Simulation summary

Crystal & Case & Method & Wiberg bond order from Co to the ligand's alcohol O & Wiberg bond order from Co to the ligand's carboxyl O & Wiberg bond order from Co to the ligand's alcohol OH & Lowest Wiberg bond order from Co to water & Highest Wiberg bond order from Co to water \\
\hline
[Co(C$_{4}$H$_{3}$O$_{6}$)(H$_{2}$O)$_{3}$]⁻(aq) & octahedral, quartet, ligand bound by 1 alcohol O, 1 alcohol OH and 1 carboxyl O, protonated at coordinated alcohol O; ligand, in any protonation state: L-tartrate & ωB97M-V/SMD//B3LYP-D4 with no outer waters & 0.31 & 0.18 & 0.10 & 0.13 & 0.15 \\